{"formula": "gas-phase reaction Rh(OAc)3 + H2 → RhH(OAc)2 + AcOH", "xc": "transition-state theory on ωB97M(2)//PBE0-D3(BJ)", "remark": "not checked against measurements; oxidative addition wasn't searched", "log10 of the rate per molecule in s⁻¹ under 100 Pa of the co-reactant (200 °C)": -3.1, "log10 of the rate per molecule in s⁻¹ under 100 Pa of the co-reactant (300 °C)": -1.5, "log10 of the rate per molecule in s⁻¹ under 100 Pa of the co-reactant (400 °C)": -0.5}
{"formula": "the gas-phase reaction Al(Me-amd)3 + H2O → Al(OH)(Me-amd)2 + HMe-amd", "case": "Me-amd: N,N'-dimethylacetamidinato", "xc": "transition-state theory on ωB97M(2)//PBE0-D3(BJ)", "remark": "not checked against measurements; the saddle lies below the separated products; the reactants first form a complex; the barrier from the reactants' complex may be much higher", "log10 of the rate per molecule in s⁻¹ under 100 Pa of the co-reactant (200 °C)": 3.2, "log10 of the rate per molecule in s⁻¹ under 100 Pa of the co-reactant (300 °C)": 2.9, "log10 of the rate per molecule in s⁻¹ under 100 Pa of the co-reactant (400 °C)": 2.7}
{"formula": "gas-phase reaction MoOBr4 + NH3 → MoOBr3(NH2) + HBr", "xc": "transition-state theory on ωB97M-V", "remark": "not checked against measurements; the program warned about an electronic state; the barrier from the reactants' complex may be much higher", "log10 of the rate per molecule in s⁻¹ under 100 Pa of the co-reactant (300 °C)": -2.7, "log10 of the rate per molecule in s⁻¹ under 100 Pa of the co-reactant (400 °C)": -2.0}